## I–Lu pair (neutral atoms, isolated), lowest electronic state found, classical scattering by the repulsive part of the potential, I striking Lu at rest, by laboratory energy
scalar-relativistic r2SCAN results
remark: not checked against measurements
nuclear stopping cross section (at 173 eV): 489 eV Å²
nuclear stopping cross section (at 518 eV): 926 eV Å²
nuclear stopping cross section (at 1725 eV): 1740 eV Å²
nuclear stopping cross section (at 5176 eV): 2930 eV Å²

## Co–Re pair (neutral atoms, isolated), lowest electronic state found, relative to the separate atoms
scalar-relativistic CCSD(T) results
remark: not checked against measurements; lacks spin-orbit coupling, which matters here; less sure, as one determinant describes the pair poorly
interaction energy (1.6 Å apart): 5.302 eV
interaction energy (2 Å apart): -0.116 eV

## dissociation of an isolated RuI2(CO) molecule into RuI(CO) and I⁻ upon capture of a free electron
PBE0-D3(BJ)//ωB97X-D3(BJ) results
remark: not checked against measurements; a ground state's spin is unsure
thermochemical threshold energy at 0 K: -0.45 eV

## underdense amorphous InGaZnO4 of density 5.24 g/cm³, H atom (neighbours Ga at 1.63 Å (which has 3 O), Zn at 1.76 Å (3 O); nearest O at 2.65 and 2.70 Å) at an O vacancy holding one H (charge -1; as H on metal; the missing O was bonded to 1 In, 1 Ga and 1 Zn; nearest metals Zn at 1.6 Å, Ga at 2.1 Å, In at 2.7 Å, In at 3.6 Å and In at 3.7 Å)
HSE06 on r2SCAN geometries results
remark: such values missed their lab check, which had only other elements; a learned potential made the glass; metals trap two of the electrons, and in HSE06 such forms are almost never as stable as charge +1; includes a lasting rearrangement of the glass
quadrupole coupling C_Q of ²H: 0.098 MHz
field-gradient asymmetry η: 0.03

## asymmetric 51.7° grain boundary (6 -8 5)/(2 0 -1) (Σ25) in CsCl-type NiAl
DFT (r2SCAN) results
remark: may depend on the cell's size
radius of the largest interstitial hole, to the nearest nucleus: 1.99 Å

## the reaction CCHCH2CHCCH2CH2CO* → CCHCH2CHCCHCH2CO* + H* on Ir(111)
rev-vdW-DF2 results
C-H distance in the transition state (breaking bond): 1.55 Å
magnitude of the transition state's imaginary frequency (rigid slab): 782 cm-1
net Bader charge on the adsorbate in the transition state: -0.81 e
zero-point correction to the forward barrier: -0.17 eV

## reaction LuOF(g) → LuF(g) + O(g)
CCSD(T)//ωB97X-D3(BJ) results
remark: not checked against measurements
bond dissociation energy at 0 K: 5.00 eV

## Cl atom transfer from adsorbed WOCl4 to the Si-terminated (112) surface of tetragonal WSi2, leaving WOCl3*
harmonic transition-state theory on RPBE//rev-vdW-DF2 results
remark: the barrier may be too low, as DFT didn't follow the whole path; the saddle is mainly another motion than the bond's breaking
log10 of the forward rate constant in s⁻¹ (200 °C): 8.7
log10 of the forward rate constant in s⁻¹ (300 °C): 9.3
log10 of the forward rate constant in s⁻¹ (400 °C): 9.8
log10 of the reaction probability per collision from the gas (300 °C): -1.5